DFT results

Ge1 Pb1 Te4 (I422) was studied in PET-MAD-S 1.6 (machine-learned potential) (remark: doubtful: the cell and its end members may not have kept one structure), where its E_mix (ref. PbTe2 and GeTe2, both I4/mcm) equals 31.51 meV/atom.
Within optB86b-vdW, Pb3GeTe8 (P422) (remark: doubtful: it includes the strain energy of another functional's geometry) is found to have an E_mix (ref. PbTe2 and GeTe2, both I4/mcm) of 6.468 meV/atom.